Computed values

We ran r2SCAN-D4//PBE0-D3(BJ) on the gas-phase reaction ZrCl4(CO) → ZrCl4 + CO (remark: not checked against measurements) and found that its bond dissociation enthalpy at 298 K is 26.2 kJ/mol. We ran HSE06 on r2SCAN geometries on a Zn atom (bonded to 4 O; 2.75 Å from the defect) at an O vacancy (charge 0; the missing O was bonded to 2 In and 1 Zn; nearest metals In at 1.3 Å, In at 2.2 Å, Zn at 2.8 Å, Ga at 3.2 Å and In at 3.5 Å) in amorphous indium gallium zinc oxide with an atomic ratio of In:Ga:Zn = 3:1:1 (remark: such values missed their lab check; a learned potential made the glass; includes a lasting rearrangement of the glass) and found that its quadrupole coupling C_Q of ⁶⁷Zn is -28.7 MHz.